{"formula": "Rh1 Ti2", "sg": "#139", "xc": "PBEsol + Boltzmann transport", "remark": "the same calculation in r2SCAN missed its lab check", "phonon-limited resistivity at 373 K (along a) [μΩ cm]": 10.7, "phonon-limited resistivity at 373 K (along c) [μΩ cm]": 19.1, "phonon-limited resistivity at 373 K (averaged over directions) [μΩ cm]": 12.6}
{"formula": "Cu2 Sc1 Si2", "sg": "#139", "xc": "r²SCAN + Boltzmann transport", "remark": "this method missed its lab check", "phonon-limited resistivity at 373 K (along a) [μΩ cm]": 12.2, "phonon-limited resistivity at 373 K (along c) [μΩ cm]": 13.8, "phonon-limited resistivity at 373 K (averaged over directions) [μΩ cm]": 12.7}
{"formula": "CrB-type ZrAl", "sg": "#63", "xc": "r²SCAN + Boltzmann transport", "remark": "this method missed its lab check", "phonon-limited resistivity at 373 K (along a) [μΩ cm]": 23.1, "phonon-limited resistivity at 373 K (along b) [μΩ cm]": 59.5, "phonon-limited resistivity at 373 K (along c) [μΩ cm]": 51.2, "phonon-limited resistivity at 373 K (averaged over directions) [μΩ cm]": 37.6}
{"formula": "Au2 Nb1", "sg": "#191", "xc": "PBEsol + Boltzmann transport", "remark": "the same calculation in r2SCAN missed its lab check; the phonons aren't converged; the lattice has imaginary phonons at 295 K in one or more functionals", "phonon-limited resistivity at 373 K (along a) [μΩ cm]": 31.3, "phonon-limited resistivity at 373 K (along c) [μΩ cm]": 11.9, "phonon-limited resistivity at 373 K (averaged over directions) [μΩ cm]": 20.3}
{"formula": "In3 Ni2", "sg": "#164", "xc": "PBEsol + Boltzmann transport", "remark": "the same calculation in r2SCAN missed its lab check", "phonon-limited resistivity at 373 K (along a) [μΩ cm]": 8.18, "phonon-limited resistivity at 373 K (along c) [μΩ cm]": 11.9, "phonon-limited resistivity at 373 K (averaged over directions) [μΩ cm]": 9.14}
{"formula": "CaCu5-type LaCu5", "xc": "PBEsol + Boltzmann transport", "remark": "the same calculation in r2SCAN missed its lab check; the phonons aren't converged", "phonon-limited resistivity at 373 K (along a) [μΩ cm]": 38.6, "phonon-limited resistivity at 373 K (along c) [μΩ cm]": 18.1, "phonon-limited resistivity at 373 K (averaged over directions) [μΩ cm]": 28.1}
{"formula": "Ti3B4", "sg": "Immm", "xc": "PBEsol + Boltzmann transport", "remark": "the same calculation in r2SCAN missed its lab check", "phonon-limited resistivity at 373 K (along a) [μΩ cm]": 11.3, "phonon-limited resistivity at 373 K (along b) [μΩ cm]": 22.5, "phonon-limited resistivity at 373 K (along c) [μΩ cm]": 25.6, "phonon-limited resistivity at 373 K (averaged over directions) [μΩ cm]": 17.5}
{"formula": "NiAs-type CuSn", "sg": "#194", "xc": "r²SCAN + Boltzmann transport", "remark": "this method missed its lab check", "phonon-limited resistivity at 373 K (along a) [μΩ cm]": 6.84, "phonon-limited resistivity at 373 K (along c) [μΩ cm]": 9.10, "phonon-limited resistivity at 373 K (averaged over directions) [μΩ cm]": 7.46}
{"formula": "theta-TaN", "sg": "P-6m2", "xc": "PBEsol + Boltzmann transport", "remark": "the same calculation in r2SCAN missed its lab check", "phonon-limited resistivity at 373 K (along a) [μΩ cm]": 32.3, "phonon-limited resistivity at 373 K (along c) [μΩ cm]": 48.2, "phonon-limited resistivity at 373 K (averaged over directions) [μΩ cm]": 36.3}
{"formula": "AlB2-type magnesium diboride", "sg": "#191", "xc": "PBEsol + Boltzmann transport", "remark": "the same calculation in r2SCAN missed its lab check; the phonons aren't converged", "phonon-limited resistivity at 373 K (along a) [μΩ cm]": 9.16, "phonon-limited resistivity at 373 K (along c) [μΩ cm]": 8.42, "phonon-limited resistivity at 373 K (averaged over directions) [μΩ cm]": 8.90}
{"formula": "B1 Pd2", "sg": "#58", "xc": "r²SCAN + Boltzmann transport", "remark": "this method missed its lab check", "phonon-limited resistivity at 373 K (along a) [μΩ cm]": 13.3, "phonon-limited resistivity at 373 K (along b) [μΩ cm]": 9.89, "phonon-limited resistivity at 373 K (along c) [μΩ cm]": 29.4, "phonon-limited resistivity at 373 K (averaged over directions) [μΩ cm]": 14.3}
{"formula": "Ru2Si", "sg": "Pnma", "xc": "r²SCAN + SOC + Boltzmann transport", "remark": "the same calculation in r2SCAN missed its lab check; the mean free path is too short for Boltzmann transport to be reliable", "phonon-limited resistivity at 373 K (along a) [μΩ cm]": 81.1, "phonon-limited resistivity at 373 K (along b) [μΩ cm]": 34.8, "phonon-limited resistivity at 373 K (along c) [μΩ cm]": 72.1, "phonon-limited resistivity at 373 K (averaged over directions) [μΩ cm]": 54.6}
{"formula": "LaPt", "sg": "Cmcm", "xc": "PBEsol + Boltzmann transport", "remark": "the same calculation in r2SCAN missed its lab check", "phonon-limited resistivity at 373 K (along a) [μΩ cm]": 20.8, "phonon-limited resistivity at 373 K (along b) [μΩ cm]": 27.4, "phonon-limited resistivity at 373 K (along c) [μΩ cm]": 14.9, "phonon-limited resistivity at 373 K (averaged over directions) [μΩ cm]": 19.8}
{"formula": "C1 In1 Ti2", "sg": "#194", "xc": "PBEsol + Boltzmann transport", "remark": "the same calculation in r2SCAN missed its lab check", "phonon-limited resistivity at 373 K (along a) [μΩ cm]": 11.1, "phonon-limited resistivity at 373 K (along c) [μΩ cm]": 52.2, "phonon-limited resistivity at 373 K (averaged over directions) [μΩ cm]": 15.1}
{"formula": "Hf2Si (dihafnium silicide)", "sg": "#140", "xc": "RPBE + Boltzmann transport", "remark": "the same calculation in r2SCAN missed its lab check", "phonon-limited resistivity at 373 K (along a) [μΩ cm]": 49.0, "phonon-limited resistivity at 373 K (along c) [μΩ cm]": 18.4, "phonon-limited resistivity at 373 K (averaged over directions) [μΩ cm]": 31.6}
{"formula": "PtPb", "sg": "P63/mmc", "xc": "r²SCAN + SOC + Boltzmann transport", "remark": "the same calculation in r2SCAN missed its lab check", "phonon-limited resistivity at 373 K (along a) [μΩ cm]": 21.5, "phonon-limited resistivity at 373 K (along c) [μΩ cm]": 46.5, "phonon-limited resistivity at 373 K (averaged over directions) [μΩ cm]": 26.2}